Simulation summary

According to r²SCAN, a Zn atom (bonded to 4 O; 1.98 Å from the defect) at an O vacancy (charge +2; the missing O was bonded to 1 In and 3 Zn; nearest metals Zn at 2.0 Å, Zn at 2.5 Å, In at 2.5 Å, Zn at 2.9 Å and Zn at 3.2 Å) in low-density amorphous InGaZnO4 (4.75 g/cm³) (remark: not checked against measurements; a learned potential made the glass; without the cell's charged background, about 0.2 eV higher per unit of positive charge; with the core hole its sign may differ) has an initial-state Zn 1s core-level binding energy shift relative to the Zn average in the defect-free film of -0.07 eV and a defect-induced initial-state shift in the Zn 1s binding energy of the same atom of -0.26 eV. According to r²SCAN, a Zn atom (bonded to 4 O; 2.80 Å from the defect) at an O vacancy holding one H (charge -1; as H on metal; the missing O was bonded to 1 In and 3 Zn; nearest metals Zn at 1.3 Å, In at 2.0 Å, Zn at 2.1 Å, Zn at 2.3 Å and Zn at 3.1 Å) in amorphous indium zinc oxide with an atomic In:Zn ratio of 1:3 (remark: not checked against measurements; a learned potential made the glass; it may ionize in a larger cell; metals trap two of the electrons, and in HSE06 such forms are almost never as stable as charge +1; without the cell's charged background, about 0.2 eV higher per unit of positive charge; with the core hole its sign may differ) has an initial-state Zn 1s core-level binding energy shift relative to the Zn average in the defect-free film of 0.03 eV and a defect-induced initial-state shift in the Zn 1s binding energy of the same atom of 0.09 eV. At the r²SCAN level, a Zn atom (bonded to 3 O and 1 H; to 4 O without the defect; 1.60 Å from the defect) at an O vacancy holding one H (charge -1; as H on metal; the missing O was bonded to 1 In and 3 Zn; nearest metals Zn at 1.6 Å, Zn at 1.9 Å, In at 2.1 Å, Zn at 2.5 Å and Zn at 3.1 Å) in amorphous indium zinc oxide with an atomic In:Zn ratio of 1:5 (remark: not checked against measurements; a learned potential made the glass; it may ionize in a larger cell; metals trap two of the electrons, and in HSE06 such forms are almost never as stable as charge +1; without the cell's charged background, about 0.2 eV higher per unit of positive charge; with the core hole its sign may differ) shows an initial-state Zn 1s core-level binding energy shift relative to the Zn average in the defect-free film of 0.61 eV and a defect-induced initial-state shift in the Zn 1s binding energy of the same atom of 0.58 eV. According to r²SCAN, a Zn atom (bonded to 4 O; 3.59 Å from the defect) at an O vacancy (charge +2; the missing O was bonded to 3 Ga; nearest metals Ga at 1.5 Å, Ga at 2.0 Å, Ga at 2.8 Å, Ga at 3.0 Å and Ga at 3.4 Å) in amorphous gallium zinc oxide with an atomic Ga:Zn ratio of 5:1 (remark: not checked against measurements; a learned potential made the glass; without the cell's charged background, about 0.2 eV higher per unit of positive charge; with the core hole its sign may differ) has an initial-state Zn 1s core-level binding energy shift relative to the Zn average in the defect-free film of -0.54 eV and a defect-induced initial-state shift in the Zn 1s binding energy of the same atom of -0.36 eV.